DFT results

| crystal | space group | functional | remark | result | lab value |
|---|---|---|---|---|---|
| K15Ga7Al8O27(NH)(OH)F3 | P1 | HSE06 | - | computed least direct gap 4.48 eV; computed band gap with spin-orbit coupling 4.48 eV; density 3.13 g/cm³; energy above competing phases 28 meV/atom | - |
| chalcopyrite beryllium silicon nitride | - | HSE06 | - | computed least direct gap 4.87 eV; density 3.27 g/cm³ | BeSiN2 (wurtzite, P63mc): density = 3.24 g/cm³ (X-ray density) |
| MgAs2 (magnesium arsenide) | I4122 | HSE06 | - | computed least direct gap 1.49 eV | - |
| Cs2AgVSe4 (cesium silver vanadium selenide) | Fddd | r2SCAN+rVV10 | - | computed least direct gap 1.21 eV | - |
| CoTcN2 | P-6m2 | r2SCAN | - | computed least direct gap 0.41 eV | - |
| CdZn2O3 (cadmium zinc oxide) | Cmc21 | HSE06 | - | computed least direct gap 1.86 eV; computed band gap with spin-orbit coupling 1.85 eV | - |
| Tl2CdTe4 (thallium cadmium telluride) | I-4 | HSE06 | - | computed least direct gap 0.70 eV | - |
| PbZr2SnSe2S4 | Pmn21 | HSE06 | - | computed least direct gap 1.39 eV | - |
| Ho2OCl3 | C2/m | HSE06 | 4f levels left out | computed least direct gap 1.84 eV | - |
| Li16Zn8Al16Se39 (lithium zinc aluminum selenide) | P1 | HSE06 | - | computed least direct gap 3.22 eV; computed band gap with spin-orbit coupling 3.18 eV | - |
| ZnSe (zinc(II) selenide) | P3 | HSE06 | - | computed least direct gap 2.54 eV | ZnSe (zincblende, F-43m): band gap = 2.7 eV (298 K) |
| La3Lu2Al3O12 (lanthanum lutetium aluminum oxide) | Ia-3d | HSE06 | - | computed least direct gap 5.07 eV; density 6.44 g/cm³; energy above competing phases 21 meV/atom | - |
| Ca3ScAlSiS8 | P21/m | HSE06 | - | computed least direct gap 3.38 eV | - |
| 2H-MoSe2 | P63/mmc | HSE06 | - | computed least direct gap 1.87 eV; computed band gap with spin-orbit coupling 1.47 eV | smallest direct gap = 1.69 eV (2H, single crystal, 77 K, A exciton series limit, E perpendicular to c, exciton absorption series), band gap = 1.1 eV (n-type) |
| Cd2SnGeN4 | I-4 | HSE06 | - | computed least direct gap 1.24 eV; computed band gap with spin-orbit coupling 1.24 eV | - |
| CdAs2O6 (cadmium metaarsenate) | P-31m | HSE06 | - | computed least direct gap 4.76 eV; computed band gap with spin-orbit coupling 4.31 eV; density 5.97 g/cm³; energy above competing phases -59 meV/atom | - |